DFT results

| Formula | Space group | Case | Functional | Remark | Result |
|---|---|---|---|---|---|
| K2SiH6 | P-3m1 | - | HSE06 | - | computed minimum vertical band gap 3.076 eV |
| chalcopyrite MgSnSb2 | - | - | PET-OMAD-S (machine-learned potential) | - | K0 43 GPa |
| La2NbAsO8 | I-4m2 | -1% biaxial strain in the (100) plane | BEEF-vdW | - | cell volume per atom 16.0 Å^3/atom |
| Ag2ZnGeTe4 | I-4 | - | PBEsol | - | cell volume per atom 29.6 Å^3/atom |
| Ru2CuAl3 | P4/mmm | - | r2SCAN | - | density of states within about 0.4 eV of the Fermi energy 0.353 states/eV per atom |
| La2Ge2Se | R-3m | at 6 GPa | r2SCAN | - | lowest Γ-point phonon frequency excluding acoustic modes (imaginary reported as negative) 104.1 cm-1 |
| Mg2PdO4 | Cmmm | - | LDA (VWN) | - | computed minimum vertical band gap 1.533 eV |
| TiPtAl2 | P4/mmm | - | LDA | - | cell volume per atom 14.5 Å^3/atom |
| Pd5Ag3 | Cmmm | -0.8% uniaxial strain along [010] | AM05 | - | density of states within about 0.2 eV of the Fermi energy 0.836 states/eV per atom; E_strained − E_unstrained 0.289 meV atom⁻¹; axial stress under uniaxial loading (tensile positive) -0.693 GPa |
| Ta5W | P-3m1 | - | vdW-DF3-opt2 | without LO-TO splitting | maximum zone-center phonon frequency (no LO-TO splitting) 176 cm-1 |
| ZrNb4 | R-3m | - | OFR2 | - | cell volume per atom 18.5 Å^3/atom |
| MnCoRuSn | Pmmm | - | MACE-MPA-0 (machine-learned potential) | - | Hill shear modulus 85.45 GPa; Hill-averaged Young's modulus 222.9 GPa; Hill-averaged Poisson ratio 0.304; isotropic aggregate VP 5.639 km s⁻¹; transverse wave speed cT in a polycrystalline solid 2.992 km s⁻¹; Debye temperature from elastic wave velocities 408.1 K |